DFT results

At the PBEsol level, AlGa4 [No. 125] (same cell size and shape as InGa4) (remark: doubtful) shows an average distance from the Al site to its 8 nearest neighbors of 2.787 Å.